Calculated properties

- paraelectric LN: GGA-PBE theoretical band gap 2.5 eV [observed: LiNbO3 (trigonal, R3c): band gap 4.0 eV]